Simulation summary

Task: estimate the r2SCAN result for a Ga atom (bonded to 5 O; 3.41 Å from the defect) at interstitial H (charge -1; as a hydroxyl; nearest metals Ga at 2.5 Å, Ga at 2.6 Å, Ga at 2.9 Å, Ga at 3.2 Å and Ga at 3.2 Å) in amorphous Ga$_{2}$O$_{3}$ (remark: such values missed their lab check; a learned potential made the glass; it may ionize in a larger cell; metals trap two of the electrons; the sign means little, as η is near 1).
Answer: NQCC C_Q for Ga-71 -11.7 MHz and asymmetry parameter η of the electric field gradient tensor 0.90

Q: What does PBEsol give for the band of the rock of CH3 bonded to C (mixed with the rock of CH2 bonded to C and N; N-C stretch of CH2 bonded to C and N; the highest in wavenumber of 7 such; one mode per cell) at the reacting site after the step O-H* + Hf(NEt2)4 → O-Hf(NEt2)3* + HNEt2 on low-cristobalite SiO$_{2}$(101) (single-silanol coverage: 4.9 nm⁻²) (1.6 nm² supercell) (remark: not checked against measurements; the product may have lower forms; rough, from few k-points)?
A: The integrated IR absorption intensity per cell, summed over both in-plane polarisations is 89 km/mol.

Task: estimate the PBEsol on r2SCAN geometries result for K interstitial in a-TiN (optimized from starting points in the largest free-volume pockets, avg. over sites) (remark: the same calculation in r2SCAN missed its lab check; a learned potential made the glass; the glass settled further at some sites; an estimate, as the glass settled further at some sites; single hops understate the barrier to diffusion).
Answer: saddle-point energy of the lowest-barrier hop relative to bulk K 4.84 eV

Q: What does r2SCAN molecular dynamics give for one impact of a neutral 50 eV Ar atom on chlorinated monoclinic HfO2(-111), with 2.3 terminal Cl and 6.9 bridging Cl per nm² (incident along the normal, on a line that passes 0.48 Å from Cl 1.1 Å above the top and 1.72 Å from Hf 0.6 Å below the top, slab at 0 K, depths below the host's highest atom, negative above it) (remark: one trajectory, not a mean)?
A: The depth of the impinging particle after 39.7 fs of simulation time is -1.42 angstrom, the depth of the impinging particle after 92.7 fs of simulation time is -1.04 angstrom, the depth of the impinging particle after 131.1 fs of simulation time is -2.22 angstrom, the depth of the impinging particle after 165.2 fs of simulation time is -3.45 angstrom and the depth of the impinging particle after 201.2 fs of simulation time is -4.80 angstrom.